First-principles data

Crystal & Symmetry & Method & Result \\
\hline
BeHg$_2$Zn$_2$Te$_5$ & R3m & HSE06 hybrid DFT & theoretical smallest direct gap 1.133 eV \\
Cs$_2$Mg$_2$Si$_2$O$_7$ & P$\bar{3}$1m & MACE-MPA-0 (machine-learned potential) & elastic constant C44 48.70 GPa; Poisson's ratio (Hill average) 0.271; longitudinal speed of sound in a polycrystal 6.077 km/s; transverse speed of sound in a polycrystal 3.408 km/s; elastic Debye temperature 478.0 K \\
Zn$_4$OS$_3$ & Pmn2$_1$ & DFT (PBEsol) & theoretical band gap 1.6 eV \\
TiW$_4$ & R$\bar{3}$m & TM & density of states within about 0.2 eV of the Fermi level 0.479 states/eV per atom \\